{"formula": "Al2Ti5C3 MAX phase", "case": "uniaxial [11-20] strain of +1%", "xc": "HISS", "density of states within about 0.2 eV of the Fermi energy [states/eV per atom]": 0.213, "energy difference ΔE with respect to the unstrained lattice [meV/atom]": 1.498, "longitudinal stress in uniaxial tension (+) or compression (−) [GPa]": 3.697}
{"formula": "tetragonal HfSc2MgO", "sg": "P4/mmm, No. 123", "xc": "TPSS", "density of states within about 0.2 eV of the Fermi energy [states/eV per atom]": 0.609}
{"formula": "W2B", "sg": "I4/mcm", "xc": "r2SCAN+SOC", "density of states within about 0.2 eV of the Fermi energy [states/eV per atom]": 0.518}
{"formula": "monoclinic MoTe2", "sg": "C2/m, No. 12", "xc": "HSE", "density of states within about 0.2 eV of the Fermi energy [states/eV per atom]": 0.136}
{"formula": "rhombohedral Ga3AlN2As2", "sg": "R3m, No. 160", "xc": "LDA", "density of states within about 0.2 eV of the Fermi energy [states/eV per atom]": 0.130}
{"formula": "monoclinic IrPd3Te6", "sg": "Cm, No. 8", "xc": "GGA-PBEsol", "density of states within about 0.2 eV of the Fermi energy [states/eV per atom]": 0.429}
{"formula": "Ga2SSe2", "sg": "Immm", "xc": "SCAN", "density of states within about 0.2 eV of the Fermi energy [states/eV per atom]": 0.280}
{"formula": "rhombohedral Al2Co3", "sg": "R-3m, No. 166", "case": "uniaxial [0001] strain of -1.6%", "xc": "r²SCAN", "density of states within about 0.2 eV of the Fermi energy [states/eV per atom]": 0.527, "spin polarisation near the Fermi level [%]": -30.98, "highest spin magnetic moment among all atomic sites [μB]": 1.242, "energy difference ΔE with respect to the unstrained lattice [meV/atom]": 2.856, "longitudinal stress in uniaxial tension (+) or compression (−) [GPa]": -4.544}
{"formula": "tetragonal Zn4HfSc3", "sg": "P4/mmm, No. 123", "xc": "vdW-DF", "density of states within about 0.2 eV of the Fermi energy [states/eV per atom]": 0.926}
{"formula": "GdO2", "sg": "Fm-3m", "xc": "PBEsol+SOC", "density of states within about 0.2 eV of the Fermi energy [states/eV per atom]": 0.730, "highest spin magnetic moment among all atomic sites [μB]": 6.587, "maximum on-site orbital magnetic moment (absolute value) [μB]": 0.034, "total energy with respect to the C2/m structure [meV/atom]": 177.4}
{"formula": "rhombohedral Ni2Se3", "sg": "R-3, No. 148", "case": "at the lattice parameters of V2Se3", "xc": "MS-PBEl", "density of states within about 0.2 eV of the Fermi energy [states/eV per atom]": 0.688}
{"formula": "orthorhombic RuV", "sg": "Imma, No. 74", "xc": "r²SCAN", "density of states within about 0.2 eV of the Fermi energy [states/eV per atom]": 0.862, "⟨v_F⟩ [10⁵ m/s]": 3.778}
{"formula": "A15 AuZr3", "xc": "r²SCAN", "density of states within about 0.2 eV of the Fermi energy [states/eV per atom]": 0.971}
{"formula": "rhombohedral Ru3IrZr2", "sg": "R-3m, No. 166", "case": "at the lattice parameters of Zr2IrCo3", "xc": "N12", "density of states within about 0.2 eV of the Fermi energy [states/eV per atom]": 0.970}
{"formula": "monoclinic HfWSiGe3", "sg": "C2, No. 5", "xc": "GGA-PBEsol", "density of states within about 0.2 eV of the Fermi energy [states/eV per atom]": 0.373}
{"formula": "Cu3Au-type InNi3", "case": "under +1.8% shear between [110] and [001]", "xc": "rVV10", "density of states within about 0.2 eV of the Fermi energy [states/eV per atom]": 1.014, "⟨v_F⟩ [10⁵ m/s]": 2.298, "spin polarisation near the Fermi level [%]": -52.50, "highest spin magnetic moment among all atomic sites [μB]": 0.262, "energy difference ΔE with respect to the unstrained lattice [meV/atom]": 1.220, "tangential stress [GPa]": 1.636}
{"formula": "hexagonal HoSH", "sg": "P-6m2, No. 187", "xc": "PBEsol+SOC", "density of states within about 0.2 eV of the Fermi energy [states/eV per atom]": 1.244, "highest spin magnetic moment among all atomic sites [μB]": 3.689, "maximum on-site orbital magnetic moment (absolute value) [μB]": 4.044}
{"formula": "tetragonal GaZn2AuCa", "sg": "I4mm, No. 107", "xc": "PBEsol+D3(BJ)", "density of states within about 0.2 eV of the Fermi energy [states/eV per atom]": 0.433}
{"formula": "alpha-MoB2", "xc": "v2-sregTM", "density of states within about 0.2 eV of the Fermi energy [states/eV per atom]": 0.497, "⟨v_F⟩ [10⁵ m/s]": 6.433}
{"formula": "Sc6PtS2", "sg": "P-62m", "xc": "LDA", "density of states within about 0.2 eV of the Fermi energy [states/eV per atom]": 1.209}
{"formula": "Mo3NbW2Ag2", "sg": "Pmm2", "case": "at 3 GPa", "xc": "LDA", "density of states within about 0.2 eV of the Fermi energy [states/eV per atom]": 0.945}
{"formula": "cubic CuSr", "sg": "Pm-3m, No. 221", "xc": "GGA-PBEsol", "density of states within about 0.2 eV of the Fermi energy [states/eV per atom]": 0.787, "⟨v_F⟩ [10⁵ m/s]": 5.859, "isotropic shear modulus μ (Hill approximation) [GPa]": 18.80, "Young's modulus (Voigt–Reuss–Hill average) [GPa]": 47.59, "total energy with respect to the P63/mmc structure [meV/atom]": 168.0, "ν_H": 0.266}
{"formula": "SrIr2Si2", "sg": "I4/mmm", "case": "+3% uniaxial strain along [100], other dimensions held", "xc": "vdW-DF-C09", "density of states within about 0.2 eV of the Fermi energy [states/eV per atom]": 0.274, "energy difference ΔE with respect to the unstrained lattice [meV/atom]": 13.26, "longitudinal stress in uniaxial tension (+) or compression (−) [GPa]": 7.938}
{"formula": "tetragonal NiRuTiHf", "sg": "P4mm, No. 99", "xc": "LDA", "density of states within about 0.2 eV of the Fermi energy [states/eV per atom]": 0.833, "⟨v_F⟩ [10⁵ m/s]": 3.299}
{"formula": "tetragonal PbZn2Y2", "sg": "P4/mbm, No. 127", "xc": "vdW-DF-cx", "remark": "doubtful", "density of states within about 0.2 eV of the Fermi energy [states/eV per atom]": 0.496}
{"formula": "cubic Ti7Te", "sg": "Fm-3m, No. 225", "xc": "HSE", "density of states within about 0.2 eV of the Fermi energy [states/eV per atom]": 0.931}
{"formula": "rhombohedral Zr2Hf2C3O", "sg": "R-3m, No. 166", "case": "at 15 GPa", "xc": "r²SCAN", "density of states within about 0.2 eV of the Fermi energy [states/eV per atom]": 0.270, "isotropic shear modulus μ (Hill approximation) [GPa]": 187.7, "Young's modulus (Voigt–Reuss–Hill average) [GPa]": 462.5, "elastic stiffness c11 [GPa]": 543.7, "elastic stiffness c12 [GPa]": 150.1, "elastic stiffness c13 [GPa]": 180.6}
{"formula": "Rh6PdPt", "sg": "Cmmm", "xc": "GGA-PBEsol", "density of states within about 0.2 eV of the Fermi energy [states/eV per atom]": 1.472, "isotropic shear modulus μ (Hill approximation) [GPa]": 148.3, "Young's modulus (Voigt–Reuss–Hill average) [GPa]": 378.9, "ν_H": 0.277, "aggregate compressional wave velocity V_P [km s⁻¹]": 5.904, "polycrystalline shear wave velocity [km s⁻¹]": 3.277}
{"formula": "BaLa2Ir", "sg": "R-3m", "case": "-1% biaxial strain in the (0001) plane", "xc": "HSE", "density of states within about 0.2 eV of the Fermi energy [states/eV per atom]": 0.780, "⟨v_F⟩ [10⁵ m/s]": 3.550, "energy difference ΔE with respect to the unstrained lattice [meV/atom]": 1.747, "avg. in-plane stress (+ = tension) [GPa]": -0.648}
{"formula": "Nb2As2P", "sg": "Cm", "case": "on the lattice of Mo2As2P", "xc": "r²SCAN", "density of states within about 0.2 eV of the Fermi energy [states/eV per atom]": 0.601}
{"formula": "tetragonal Mo2N", "case": "+2.4% strain along [110], no Poisson relaxation", "xc": "GGA-PBEsol", "density of states within about 0.2 eV of the Fermi energy [states/eV per atom]": 0.696, "energy difference ΔE with respect to the unstrained lattice [meV/atom]": 10.92, "longitudinal stress in uniaxial tension (+) or compression (−) [GPa]": 12.31}
{"formula": "cubic AlNiTcTi", "sg": "F-43m, No. 216", "case": "at the lattice parameters of TiTcPtAl", "xc": "r²SCAN", "density of states within about 0.2 eV of the Fermi energy [states/eV per atom]": 0.160, "⟨v_F⟩ [10⁵ m/s]": 2.555, "isotropic shear modulus μ (Hill approximation) [GPa]": 88.56, "Young's modulus (Voigt–Reuss–Hill average) [GPa]": 220.4, "elastic stiffness c11 [GPa]": 267.6, "elastic stiffness c12 [GPa]": 81.56}